First-principles data

## Ca4RhSn [C2/c]
r2SCAN results
principal EFG component Vzz at the Rh site: -12.5 ×10²¹ V/m²
electric field gradient asymmetry η at the rhodium nucleus: 0.44
principal EFG component Vzz at the Sn site: 13.7 ×10²¹ V/m²
electric field gradient asymmetry η at the tin nucleus: 0.04

## Bi2LaY2 [P4/mbm]
r²SCAN+rVV10 results
principal EFG component Vzz at the La site: 9.79 ×10²¹ V/m²
electric field gradient asymmetry η at the lanthanum nucleus: 0.00
magnitude of e²qQ/h at the La site: 48.8 MHz
highest ν_NQR(La): 10.4 MHz
principal EFG component Vzz at the Y site: 2.74 ×10²¹ V/m²
electric field gradient asymmetry η at the yttrium nucleus: 0.48

## AuBr2Se6 [P-1]
r²SCAN+rVV10 results
principal EFG component Vzz at the Au site: 15.7 ×10²¹ V/m²
electric field gradient asymmetry η at the gold nucleus: 0.76
magnitude of e²qQ/h at the Au site: 208 MHz
highest ν_NQR(Au): 113 MHz

## In2La5 [Ibam]
r2SCAN results
principal EFG component Vzz at the In site: 3.10 ×10²¹ V/m²
electric field gradient asymmetry η at the indium nucleus: 0.44
magnitude of e²qQ/h at the In site: 57.8 MHz
highest ν_NQR(In): 9.48 MHz

## ordered Cs0.5K1.5AuH3 [P-3m1]
r2SCAN results
principal EFG component Vzz at the Au site: 102 ×10²¹ V/m²
electric field gradient asymmetry η at the gold nucleus: 0.00

## Ag6AuZn5 [Immm]
r2SCAN results
principal EFG component Vzz at the Au site: -2.56 ×10²¹ V/m²
electric field gradient asymmetry η at the gold nucleus: 0.85
magnitude of e²qQ/h at the Au site: 33.9 MHz
highest ν_NQR(Au): 18.9 MHz

## PdPt7Si2 [I4/mmm]
r2SCAN results
principal EFG component Vzz at the Si site: 0.32 ×10²¹ V/m²

## Mn6PtRh [P4/mmm]
r2SCAN results
principal EFG component Vzz at the Pt site: -13.0 ×10²¹ V/m²
electric field gradient asymmetry η at the platinum nucleus: 0.10